Formula & Symmetry & Theory & Result \\
\hline
PuK3Sb2Te6 & C2/m, no. 12 & r2SCAN+rVV10 & valence-band separation E_v1 − E_v2 within the VBM spin channel 0.00 eV \\
Co(BrO4)2·6H2O & P-3m1, no. 164 & r2SCAN+rVV10 & valence-band separation E_v1 − E_v2 within the VBM spin channel 0.00 eV; splitting between the highest spin-up and highest spin-down valence states 0.96 eV \\
Mg3MnSe4 & P2/c & r2SCAN meta-GGA & valence-band separation E_v1 − E_v2 within the VBM spin channel 0.19 eV \\
RuNiLaSrO6 & Pc, no. 7 & r2SCAN+U & valence-band separation E_v1 − E_v2 within the VBM spin channel 0.00 eV \\
LiBaVF6 & C2 & r2SCAN+U & valence-band separation E_v1 − E_v2 within the VBM spin channel 0.00 eV \\
Li3CuNi2O6 & C2/m & r2SCAN+U & valence-band separation E_v1 − E_v2 within the VBM spin channel 0.32 eV \\
CeH2I3 & P-1 & r2SCAN+rVV10 & valence-band separation E_v1 − E_v2 within the VBM spin channel 0.05 eV; splitting between the highest spin-up and highest spin-down valence states 1.04 eV \\
OsKCsBr6 & C2, no. 5 & r2SCAN+rVV10 & valence-band separation E_v1 − E_v2 within the VBM spin channel 0.46 eV \\
NpCr2Rb2S6 & C2/m, no. 12 & r2SCAN meta-GGA & valence-band separation E_v1 − E_v2 within the VBM spin channel 0.08 eV \\
1:2 ordered perovskite barium cobalt tantalate & - & r2SCAN+U & valence-band separation E_v1 − E_v2 within the VBM spin channel 0.04 eV \\
Cu2PuO2(PO4)2 & C2/m & r2SCAN meta-GGA & valence-band separation E_v1 − E_v2 within the VBM spin channel 0.01 eV \\
perovskite terbium orthochromite & - & r2SCAN+U & valence-band separation E_v1 − E_v2 within the VBM spin channel 0.00 eV \\
Co(PF6)2 & P-1 & r2SCAN+U+rVV10 & valence-band separation E_v1 − E_v2 within the VBM spin channel 0.00 eV \\
usovite-type Fe2MnCaBa2F14 & - & r2SCAN+U & valence-band separation E_v1 − E_v2 within the VBM spin channel 0.00 eV; splitting between the highest spin-up and highest spin-down valence states 2.14 eV \\
SnFe10Ba3O20 & C2/m, no. 12 & r2SCAN+U & valence-band separation E_v1 − E_v2 within the VBM spin channel 0.00 eV \\
denningite-type MnCuTe4O10 & - & r2SCAN+U & valence-band separation E_v1 − E_v2 within the VBM spin channel 0.00 eV \\
MnRaO3 & P63/mmc, no. 194 & r2SCAN+U & valence-band separation E_v1 − E_v2 within the VBM spin channel 0.00 eV \\
MnMg4N4 & P-1, no. 2 & r2SCAN meta-GGA & valence-band separation E_v1 − E_v2 within the VBM spin channel 1.05 eV \\
PuTlRb2O6 & I4/mmm, no. 139 & r2SCAN meta-GGA & valence-band separation E_v1 − E_v2 within the VBM spin channel 0.01 eV \\
SrNiF4 & P21/c & r2SCAN+U & valence-band separation E_v1 − E_v2 within the VBM spin channel 0.00 eV \\
GaFeF6 & R-3, no. 148 & r2SCAN+U & valence-band separation E_v1 − E_v2 within the VBM spin channel 0.13 eV \\
U2NaRb2O7 & Cmcm, no. 63 & r2SCAN+U & valence-band separation E_v1 − E_v2 within the VBM spin channel 0.00 eV; splitting between the highest spin-up and highest spin-down valence states 0.97 eV \\
PuUTl2Se4 & P2/m, no. 10 & r2SCAN+rVV10 & valence-band separation E_v1 − E_v2 within the VBM spin channel 0.06 eV \\
K2FeNp3O12 & C2/m & r2SCAN meta-GGA & valence-band separation E_v1 − E_v2 within the VBM spin channel 0.00 eV; splitting between the highest spin-up and highest spin-down valence states 0.38 eV \\
PuAc3K4O8 & R-3m, no. 166 & r2SCAN meta-GGA & valence-band separation E_v1 − E_v2 within the VBM spin channel 0.11 eV; splitting between the highest spin-up and highest spin-down valence states 2.66 eV \\
NaLiNpBr6 & P-31c & r2SCAN+rVV10 & valence-band separation E_v1 − E_v2 within the VBM spin channel 0.01 eV \\
Gd4Si3S12 & R3c, no. 161 & r2SCAN meta-GGA & valence-band separation E_v1 − E_v2 within the VBM spin channel 0.00 eV \\
TcZnF6 & P-31c, no. 163 & r2SCAN meta-GGA & valence-band separation E_v1 − E_v2 within the VBM spin channel 0.00 eV \\
nickel(II) selenate & Pmn21, no. 31 & r2SCAN+U & valence-band separation E_v1 − E_v2 within the VBM spin channel 0.07 eV \\
WMnSrRaO6 & F-43m, no. 216 & r2SCAN+U & valence-band separation E_v1 − E_v2 within the VBM spin channel 0.00 eV \\
Rb2NpS4 & I4/mmm & r2SCAN+rVV10 & valence-band separation E_v1 − E_v2 within the VBM spin channel 0.05 eV \\
Rb2PtO2 & I4/mmm & r2SCAN meta-GGA & valence-band separation E_v1 − E_v2 within the VBM spin channel 0.00 eV \\